Formula; Space group; Case; Method; Remark; Effective carrier density derived from the magnitude of the averaged Hall coefficient at 295 K [×10²² cm⁻³]; Hall mobility at 295 K normalized to a 1 nm mean free path [cm² V⁻¹ s⁻¹]
tetragonal B2Co2La; I4/mmm; r2SCAN-relaxed structure; PBEsol + Boltzmann transport with a constant mean free path; the same calculation in r2SCAN missed its lab check; 3.39; 1.31
orthorhombic In11La5Ni6; Cmmm; r2SCAN-relaxed structure, c < a < b; PBEsol + Boltzmann transport with a constant mean free path; "the same calculation in r2SCAN missed its lab check; so anisotropic that a polycrystal's value can lie far from the mean"; 5.31; 0.301
tetragonal Cu4RbSe3; P4/mmm; r2SCAN-relaxed structure; HSE06 + Boltzmann transport with a constant mean free path; "the same calculation in r2SCAN missed its lab check; so anisotropic that a polycrystal's value can lie far from the mean"; 0.554; 3.33
cubic Pb3Y; Pm-3m; r2SCAN-relaxed structure; HSE06 + Boltzmann transport with a constant mean free path; the same calculation in r2SCAN missed its lab check; 2.99; 2.08
monoclinic Ca2Ir2Si; C2/c; r2SCAN-relaxed structure, b < c < a; HSE06 + Boltzmann transport with a constant mean free path; "the same calculation in r2SCAN missed its lab check; so anisotropic that a polycrystal's value can lie far from the mean"; 2.25; 0.636
hexagonal Au2Ba; P6/mmm; r2SCAN-relaxed structure; LAK + Boltzmann transport with a constant mean free path; the same calculation in r2SCAN missed its lab check; 0.797; 3.04
shandite-type Pd3S2Tl2; -; r2SCAN-relaxed structure; r2SCAN + spin-orbit coupling + Boltzmann transport with a constant mean free path; the same calculation in r2SCAN missed its lab check; 0.885; 2.51
hexagonal Lu5NiPb3; P6_3/mcm; r2SCAN-relaxed structure; HSE06 + Boltzmann transport with a constant mean free path; the same calculation in r2SCAN missed its lab check; 1.01; 2.58